Q: What does DFT (PBEsol) give for Al transport along the coincidence interface of Cu(111) with W(110) (heterointerface cell of 10:8 surface cells at 5.3°, W lattice strained to fit by -0.3% and -2.3%) (remark: the same calculation in r2SCAN missed its lab check; an idealized interface)?
A: The segregation energy, E<sub>seg</sub>, with respect to the most stable bulk site in Cu (negative for attraction) is -0.13 eV.

Task: estimate the r2SCAN+rVV10 result for a surface O atom (bonded to H and Si, and to Ta of the adsorbate; donating an H bond to O; 0.1 Å below the adsorbate-free surface's top heavy atom) beside the adsorbed product of the step O-TaCl4* + NH3 → O-TaCl3(NH2)* + HCl (earlier: TaCl5 binds at O-H and loses Cl as HCl) on α-cristobalite SiO2(101) with 4.9 single silanols per nm² (coverage 0.61 per nm²) (remark: the product may have lower forms).
Answer: O–H bond length 0.98 angstrom, O–Si bond length 1.68 angstrom, O–Ta(ads) bond length 2.39 angstrom and hydrogen-bond distance from the donated H to the O acceptor 2.10 angstrom